amorphous In-Ga-O with In:Ga = 3:1, O atom (bonded to 1 In and 2 Ga; 3.27 Å from the defect) at an O vacancy (charge +2; the missing O was bonded to 3 In and 1 Ga; nearest metals In at 2.4 Å, In at 2.4 Å, In at 2.7 Å, Ga at 3.0 Å and Ga at 3.5 Å); HSE06 on r2SCAN geometries (remark: such values missed their lab check; a learned potential made the glass; includes a lasting rearrangement of the glass); ¹⁷O quadrupole coupling C_Q (eQV_zz/h): 6.23 MHz
polar o-ZrO2 co-doped on the cation sublattice with Ge (3.12%) and Ti (3.12%), zero stress, single Zr30GeTiO64 SQS, single domain, axis 1 ∥ long axis, axis 3 ∥ P (fluorite reference); PBEsol (remark: not checked against measurements); stiffness coefficient C11: 302 GPa; stiffness coefficient C22: 355 GPa; stiffness coefficient C33: 358 GPa; stiffness coefficient C23: 117 GPa; stiffness coefficient C13: 88 GPa; stiffness coefficient C12: 112 GPa
B13C2 in R-3m, r2SCAN structure; PBEsol + Boltzmann transport with a constant mean free path (remark: the same calculation in r2SCAN missed its lab check); apparent carrier concentration from the magnitude of the mean Hall coefficient at 295 K: 5.15 ×10²² cm⁻³; Hall mobility at 295 K normalized to a 1 nm mean free path: 0.645 cm2/V·s
Ti(NH3)Br4* → Ti(NH2)Br4* + H* on N/Ti-terminated TiN(100); rev-vdW-DF2 (remark: this method missed its lab check; a much lower path may exist); transition-state energy relative to the adsorbed reactant: 1.64 eV
3C-SiC (F-43m) with P on 6.25% of the C sites (3.0×10²¹ cm⁻³), periodic array of neutral dopants, at the undoped r2SCAN lattice, no spin-orbit coupling; TASK on r2SCAN geometries (remark: not checked against measurements); Fermi level position above the CBM (pristine host, same electron density, compensating jellium): 1.040 eV
fluorine-passivated Si(100)-2×1 surface with one fluorine atom on each dimer atom, etch step (*O)(*Si)(*SiF)SiF + HF(g) → (*Si)(*SiF)SiF2···*OH (HF adding across the Si-O back bond; O inserted in one of its back bonds), 1.18 nm² surface cell; HSE06-D3(BJ)//r2SCAN+rVV10 (remark: not checked against measurements); adsorption energy ΔE_ads of the unreacted species (more negative = more strongly bound): -0.34 eV; product energy minus the sum of the isolated reactant energies: 0.42 eV; E(product) − E(separated reactants) at the best site found: 0.14 eV
gaseous Ru(CO)4(PH3)⁻, doublet, anion of: tetracarbonyl(phosphine)ruthenium; ωB97X-D3(BJ) (remark: the ion is at best metastable); max Hirshfeld ρ_spin on one CO ligand: 0.64; phosphine ligand Hirshfeld spin population: 0.07
HfCp(NMe2)3 adsorbed on amorphous InGaZnO4 with 6.9 OH per nm², molecular adsorbate, areal density 0.86 nm⁻²; r2SCAN+rVV10 (remark: one small patch, and a learned potential made the glass; the surface is metastable, as it has a lower form); shortest adsorbate–surface Hf–O distance: 2.13 Å; shortest adsorbate–surface N–Ga distance: 1.99 Å; length of the shortest O-H···N H-bond, measured from the surface H atom to the acceptor: 1.65 Å; largest change in Hf–N bond distance upon adsorption: 0.268 Å; largest change in C–N bond distance upon adsorption: 0.023 Å; largest change in Hf–C bond distance upon adsorption: -0.020 Å